Simulation summary

PBE0-D3(BJ)//ωB97X-D3(BJ) gives the exchange reaction RuH(O)F3(g) + SiH4(g) → RuH2(O)F2(g) + SiH3F(g) (remark: not checked against measurements; a species has a lower, rearranged form) a 298 K reaction enthalpy of -155.6 kJ/mol.

CCSD(T)//ωB97X-D3(BJ) predicts that the O-transfer channel of the gas-phase Ru(CH2CHCHCH2)(CO)2 + N2O reaction leading to RuO(CH2CHCHCH2)(CO)2 + N2 (remark: the same calculation in ωB97M-V missed its lab check on transition metals' reaction enthalpies) has a 298 K reaction enthalpy of -130.4 kJ/mol.

PW6B95-D3(BJ)//ωB97X-D3(BJ) gives the gas-phase protolysis NbH3Cp2 + HI → NbH3CpI + CpH (remark: the same calculation in ωB97M-V missed its lab check on transition metals' reaction enthalpies) a 298 K reaction enthalpy of 94.8 kJ/mol.

PBE0-D3(BJ)//ωB97X-D3(BJ) gives the silylation channel of the gas-phase W(CH3)6 + SiH4 reaction leading to W(SiH3)(CH3)5 + CH4 (remark: not checked against measurements) a 298 K reaction enthalpy of -70.2 kJ/mol.

ωB97M-V//ωB97X-D3(BJ) predicts that the gas-phase protolysis Rh(EtCp)(cod) + HCl → Rh(cod)Cl + EtCpH (EtCpH: 1-ethylcyclopentadiene, cod: 1,5-cyclooctadiene) (remark: this method missed its lab check on transition metals' reaction enthalpies) has a 298 K reaction enthalpy of 83.9 kJ/mol, a reaction Gibbs free energy (T = 100 °C, p = 1 bar) of 61.5 kJ/mol, a reaction Gibbs free energy (T = 200 °C, p = 1 bar) of 55.4 kJ/mol, a reaction Gibbs free energy (T = 300 °C, p = 1 bar) of 49.5 kJ/mol and a reaction Gibbs free energy (T = 400 °C, p = 1 bar) of 43.6 kJ/mol.

ωB97M-V//ωB97X-D3(BJ) gives the exchange reaction GeH4(g) + AlI3(g) → GeH3I(g) + AlHI2(g) (remark: not checked against measurements) a 298 K reaction enthalpy of 62.3 kJ/mol, a reaction Gibbs free energy (T = 100 °C, p = 1 bar) of 52.2 kJ/mol, a reaction Gibbs free energy (T = 200 °C, p = 1 bar) of 48.9 kJ/mol, a reaction Gibbs free energy (T = 300 °C, p = 1 bar) of 45.4 kJ/mol and a reaction Gibbs free energy (T = 400 °C, p = 1 bar) of 41.8 kJ/mol.

CCSD(T)//ωB97X-D3(BJ) predicts that the gas-phase protolysis NbF5 + PH3 → Nb(PH2)F4 + HF (remark: the same calculation in ωB97M-V missed its lab check on transition metals' reaction enthalpies) has a 298 K reaction enthalpy of 113.6 kJ/mol.

r2SCAN-D4//ωB97X-D3(BJ) gives the gas-phase protolysis Pt(CH3)(cod)Cl + HCl → Pt(cod)Cl2 + CH4 (cod: 1,5-cyclooctadiene) (remark: the same calculation in ωB97M-V missed its lab check on transition metals' reaction enthalpies) a 298 K reaction enthalpy of -93.7 kJ/mol.

PBE0-D3(BJ)//ωB97X-D3(BJ) gives the insertion reaction HfF4 + SiF2 → Hf(SiF3)F3 in the gas phase (remark: the same calculation in ωB97M-V missed its lab check on transition metals' reaction enthalpies; a species has a lower isomer) a 298 K reaction enthalpy of -68.8 kJ/mol.

r2SCAN-D4//ωB97X-D3(BJ) gives the gas-phase silylation PtCl2(CO)2 + Si2Cl6 → Pt(SiCl3)Cl(CO)2 + SiCl4 (remark: not checked against measurements) a 298 K reaction enthalpy of -109.4 kJ/mol.

PBE0-D3(BJ)//ωB97X-D3(BJ) gives the gas-phase oxidative addition Rh(acac)(CO) + HBr → RhH(acac)Br(CO) (acac: acetylacetonate) (remark: the same calculation in ωB97M-V missed its lab check on transition metals' reaction enthalpies) a 298 K reaction enthalpy of -144.0 kJ/mol.

r2SCAN-D4//ωB97X-D3(BJ) gives the exchange reaction MoH(O)2Cl(g) + SiH4(g) → MoH2(O)2(g) + SiH3Cl(g) (remark: not checked against measurements) a 298 K reaction enthalpy of 72.3 kJ/mol.

PW6B95-D3(BJ)//ωB97X-D3(BJ) predicts that the reaction of SiCl3OCH3 with CH3OH to form SiCl2(OCH3)2 and HCl in the gas phase has a 298 K reaction enthalpy of -25.3 kJ/mol.

PBE0-D3(BJ)//ωB97X-D3(BJ) gives the exchange reaction InF3(g) + SiCl4(g) → InClF2(g) + SiCl3F(g) (remark: not checked against measurements) a 298 K reaction enthalpy of -109.5 kJ/mol.

PBE0-D3(BJ)//ωB97X-D3(BJ) predicts that the gas-phase protolysis Mo(N(CH3)2)4 + (CH3)2NNH2 → Mo(CH3N(CH3)NH)(N(CH3)2)3 + HN(CH3)2 (remark: the same calculation in ωB97M-V missed its lab check on transition metals' reaction enthalpies) has a 298 K reaction enthalpy of 1.6 kJ/mol.

r2SCAN-D4//ωB97X-D3(BJ) gives the gas-phase protolysis WH2Cp2 + H2O2 → WH(OOH)Cp2 + H2 (remark: the same calculation in ωB97M-V missed its lab check on transition metals' reaction enthalpies) a 298 K reaction enthalpy of -35.8 kJ/mol.

PBE0-D3(BJ)//ωB97X-D3(BJ) gives the gas-phase ligand exchange Mo((CH3)3CN)2Cl2 + BH3 → MoH((CH3)3CN)2Cl + BH2Cl (remark: not checked against measurements) a 298 K reaction enthalpy of 25.3 kJ/mol.

r2SCAN-D4//ωB97X-D3(BJ) predicts that the ligand-exchange reaction ZrCl4 + Al(N(CH3)2)3 → Zr(N(CH3)2)Cl3 + Al(N(CH3)2)2Cl in the gas phase (remark: not checked against measurements) has a 298 K reaction enthalpy of -22.8 kJ/mol.

CCSD(T)//ωB97X-D3(BJ) gives the exchange reaction WO(C2H5)F3(g) + Zn(C2H5)2(g) → WO(C2H5)2F2(g) + Zn(C2H5)F(g) (remark: not checked against measurements) a 298 K reaction enthalpy of 26.0 kJ/mol.

PBE0-D3(BJ)//ωB97X-D3(BJ) gives the ligand exchange Co(acac)2 + BCl3 → Co(acac)Cl + BCl2OC(CH3)(CHC(CH3)(O)) in the gas phase (acac: acetylacetonate) (remark: not checked against measurements) a 298 K reaction enthalpy of -59.3 kJ/mol.

PW6B95-D3(BJ)//ωB97X-D3(BJ) gives the insertion reaction SiF4 + SiF2 → SiF3SiF3 in the gas phase a 298 K reaction enthalpy of -111.7 kJ/mol.

ωB97M-V//ωB97X-D3(BJ) predicts that the reaction of GeCl4 with CH3C(O)OH to form GeCl3OC(CH3)(O) and HCl in the gas phase has a 298 K reaction enthalpy of 27.0 kJ/mol, a reaction Gibbs free energy (T = 100 °C, p = 1 bar) of 31.9 kJ/mol, a reaction Gibbs free energy (T = 200 °C, p = 1 bar) of 33.5 kJ/mol, a reaction Gibbs free energy (T = 300 °C, p = 1 bar) of 35.1 kJ/mol and a reaction Gibbs free energy (T = 400 °C, p = 1 bar) of 36.6 kJ/mol.

r2SCAN-D4//ωB97X-D3(BJ) (ωB97X-V for some structures) predicts that the gas-phase oxidative addition Ru(cymene) + H2S → RuH(cymene)(SH) (cymene: p-cymene) (remark: the same calculation in ωB97M-V missed its lab check on transition metals' reaction enthalpies) has a 298 K reaction enthalpy of -279.8 kJ/mol.

r2SCAN-D4//ωB97X-D3(BJ) predicts that the vapor-phase ligand-exchange reaction of Sc(N(CH3)2)3 with SiH2Cl2 to Sc(N(CH3)2)2Cl + SiH2ClN(CH3)2 (remark: not checked against measurements) has a 298 K reaction enthalpy of -107.2 kJ/mol.

r2SCAN-D4//ωB97X-D3(BJ) gives the gas-phase oxidative addition Rh(EtCp) + HF → RhH(EtCp)F (remark: the same calculation in ωB97M-V missed its lab check on transition metals' reaction enthalpies) a 298 K reaction enthalpy of -172.1 kJ/mol.

PBE0-D3(BJ)//ωB97X-D3(BJ) predicts that the gas-phase abstraction MoO2(acac)2 + OH → MoO2(CH3C(O)CHC(CH2)O)(acac) + H2O (acac: acetylacetonate) (remark: the same calculation in ωB97M-V missed its lab check on transition metals' reaction enthalpies) has a 298 K reaction enthalpy of -104.4 kJ/mol.

PW6B95-D3(BJ)//ωB97X-D3(BJ) gives the gas-phase ligand exchange Ir(Me-amd)(CO)2 + Si2H6 → IrH(CO)2 + CH3NC(CH3)N(CH3)SiH2SiH3 (Me-amd: N,N'-dimethylacetamidinate) (remark: not checked against measurements) a 298 K reaction enthalpy of 114.9 kJ/mol.

ωB97M-V//ωB97X-D3(BJ) predicts that the reaction of TiH3Br with H2 to form TiH4 and HBr in the gas phase (remark: this method missed its lab check on transition metals' reaction enthalpies) has a 298 K reaction enthalpy of 193.2 kJ/mol, a reaction Gibbs free energy (T = 100 °C, p = 1 bar) of 190.0 kJ/mol, a reaction Gibbs free energy (T = 200 °C, p = 1 bar) of 189.5 kJ/mol, a reaction Gibbs free energy (T = 300 °C, p = 1 bar) of 189.1 kJ/mol and a reaction Gibbs free energy (T = 400 °C, p = 1 bar) of 188.8 kJ/mol.

PW6B95-D3(BJ)//ωB97X-D3(BJ) predicts that the gas-phase abstraction Cu(Me-amd) + OH → Cu(CH3NC(CH3)NCH2) + H2O (Me-amd: N,N'-dimethylacetamidinate) (remark: the same calculation in ωB97M-V missed its lab check on transition metals' reaction enthalpies) has a 298 K reaction enthalpy of -165.5 kJ/mol.

ωB97M-V//ωB97X-D3(BJ) gives the gas-phase ligand exchange TaH3Cp2 + AlH3 → TaH4Cp + AlH2Cp (remark: not checked against measurements) a 298 K reaction enthalpy of 182.8 kJ/mol, a reaction Gibbs free energy (T = 100 °C, p = 1 bar) of 156.5 kJ/mol, a reaction Gibbs free energy (T = 200 °C, p = 1 bar) of 149.5 kJ/mol, a reaction Gibbs free energy (T = 300 °C, p = 1 bar) of 142.5 kJ/mol and a reaction Gibbs free energy (T = 400 °C, p = 1 bar) of 135.4 kJ/mol.

r2SCAN-D4//ωB97X-D3(BJ) predicts that the exchange reaction SiHCl3(g) + In(CH3)3(g) → SiHCl2CH3(g) + In(CH3)2Cl(g) (remark: not checked against measurements) has a 298 K reaction enthalpy of -87.6 kJ/mol.

CCSD(T)//ωB97X-D3(BJ) gives the reaction of HfI4 with CH3SH to form Hf(CH3S)I3 and HI in the gas phase (remark: the same calculation in ωB97M-V missed its lab check on transition metals' reaction enthalpies) a 298 K reaction enthalpy of 46.4 kJ/mol.